First-principles data

We ran r²SCAN+SOC on the neutral point defect V(Si) in Pt4GeSi [P4/mmm] (24-atom supercell, referenced to the pure elements) and found that its E_form is 3.01 eV.
When RbK2I3 [Immm] is calculated with PET-OMat-S (machine-learned potential), the volume is 48.5 A^3/atom.
When the neutral point defect V(Pt) in W2RuPt [I4/mmm] (32-atom supercell, referenced to the pure elements) is calculated with DFT-PBEsol, the E_form is 4.52 eV.
We ran MACE-MPA-0 (machine-learned potential) on the point defect Zr(Hf) (15-fold site) in Hf3Se [Cmcm] (1/18 substitution) and found that its ΔE_sub is -0.19 eV.
When chalcopyrite CdSnP2 [I-42d] is calculated with DFT-PBEsol, the unit cell dimension a is 5.887 Å and the length of lattice vector c is 11.57 Å. As measured, it has a = 5.9, c = 11.518 Å (chalcopyrite, 298 K).
When a neutral Y interstitial in RbYTl2Cl6 [R3] (30-atom cell, from the pure elements) is calculated with DFT-PBEsol, the E_form is 0.51 eV.
We ran DFT (r2SCAN) on a (10-10) slab of Mg3ZrCu4 [R-3m] (3.8-Å-thick slab) and found that its E_surf is 1.45 J/m^2.
When a neutral Nb vacancy (site 1 of 2) in TiNb2WAl12 [Cmm2] (48-atom cell) is calculated with r²SCAN+rVV10, the density of states N(E) averaged over approximately E_F ± 0.4 eV is 0.239 states/eV per atom.
When a neutral As vacancy (site 1 of 3) in GaAl6P4As3 [R3m] (42-atom cell) is calculated with hybrid DFT (HSE06), the theoretical electronic gap between occupied and empty levels is 0.000 eV and the highest spin moment of any atom is 0.071 Bohr magnetons.
When the point defect Au(Pt) in L12 Pt3Sn (8.33% Au substitution) is calculated with DFT (r2SCAN), the unit cell dimension a is 4.039 Å, the doped-site bond distance d_avg, averaged over the 12 nearest neighbours is 2.872 Å and the change in average atomic volume is 1.035 %.
When hafnium disulfide (HfS2) [R-3m] is calculated with optB88-vdW, the electron effective mass m* is 0.44 m₀.
We ran r²SCAN+rVV10 on a sheet of SnMoSe4 [Cm] (2L) and found that its ⟨d_NN⟩ is 2.573 Å, its distance between the outermost atomic planes is 9.545 Å and its average layer-to-layer distance is 6.181 Å.
When a (100) slab of BeZn3S4 [I-42m] (5.2-Å-thick slab) is calculated with vdW-DF2, the theoretical direct band gap is 0.827 eV.
When La3Ni4In2 [C2/m] is calculated with PET-OMat-S (machine-learned potential), the G_VRH is 19.16 GPa, the VRH-averaged elastic modulus E is 52.81 GPa, the highest Γ-point phonon frequency of the simulation cell is 207.7 cm-1, the Poisson's ratio (Hill) is 0.378, the longitudinal sound speed in the polycrystalline material is 3.603 km s⁻¹ and the speed of sound (shear waves, polycrystal) is 1.594 km s⁻¹.
We ran DFT-PBEsol on the (001) surface of LaRuSn [C2/m] (9.9 Å film) and found that its density of states N(E) averaged over approximately E_F ± 0.2 eV is 0.470 states/eV per atom.
We ran r²SCAN+rVV10 on the point defect Si(Sb) (4-fold site) in La2Ni4GeSb3 [P-4m2] (1/12 substitution) and found that its density of states N(E) averaged over approximately E_F ± 0.4 eV is 0.503 states/eV per atom.
We ran DFT (LDA) on the neutral point defect In(Al) (site 2 of 5) in In2Al5As5Sb2 [Cm] (42-atom supercell, referenced to the pure elements) (remark: doubtful: it includes the strain energy of another functional's geometry) and found that its E_form is 0.42 eV.
When a (001) slab of LaIrGe2 [Cmcm] (8.7-Å-thick slab) is calculated with DFT (r2SCAN), the theoretical band-gap energy is 0.00 eV.
We ran DFT-PBEsol on Ti3AuAl2 [P4/mmm] (remark: without LO-TO splitting) and found that its highest-frequency Γ mode without LO–TO splitting is 321 cm-1.
We ran DFT-PBEsol on a (010) slab of CoNi2Te2 [Ibam] (15.5-Å-thick slab) and found that its E_surf is 0.48 J/m^2.
We ran hybrid DFT (HSE06) on a (100) slab of BaAu4As2 [C2/m] (4.0-Å-thick slab) (remark: doubtful) and found that its vacuum work function is 3.81 eV.
When rock-salt strontium selenide is calculated with DFT (LDA), the static ε_r is 11.3. Experiment gives it a static permittivity of 8.5.
When Fr5Br4I [Immm] is calculated with DFT-PBEsol, the bulk modulus B_0 is 12 GPa.
When Mo3B2 [P4/mbm] is calculated with vdW-DF3-opt1, the density of states N(E) averaged over approximately E_F ± 0.4 eV is 0.532 states/eV per atom.
We ran DFT (r2SCAN) on TaCrGaC [P-3m1] and found that its ΔE_f is -0.28 eV per atom.
When the (001) surface of ZrNb2Mo2 [Cmcm] (7.0 Å film) is calculated with HSE03 (remark: doubtful: it includes the strain energy of another functional's geometry), the E_surf is 2.38 J/m^2.
We ran hybrid DFT (HSE06) on the point defect Al(Zn) in SrAgZnSi2 [I-4m2] (1/5 substitution) and found that its density of states N(E) averaged over approximately E_F ± 0.4 eV is 0.182 states/eV per atom.
We ran hybrid DFT (HSE06) on Sc2VRh5B2 [P4/mbm] and found that its density of states N(E) averaged over approximately E_F ± 0.4 eV is 0.160 states/eV per atom, its spin polarization near E_F is 17.64 % and its highest spin moment of any atom is 1.682 Bohr magnetons.
When P2WO8 [P-3m1] is calculated with rVV10, the lowest zone-center optical phonon frequency (negative if imaginary) is 45.86 cm-1.
When KH2CoPO5 [Pmn21] is calculated with r²SCAN+rVV10, the theoretical widest DOS gap near the Fermi level E_F is 1.489 eV and the theoretical electronic gap between occupied and empty levels is 1.489 eV.
When a (100) slab of NpAl4 [Imma] (6.6-Å-thick slab) is calculated with SOGGA (remark: not the ground state; doubtful), the vacuum work function is 3.69 eV.
When CaIn6Ga [P4/mmm] is calculated with DFT (r2SCAN), the density of states N(E) averaged over approximately E_F ± 0.4 eV is 0.417 states/eV per atom.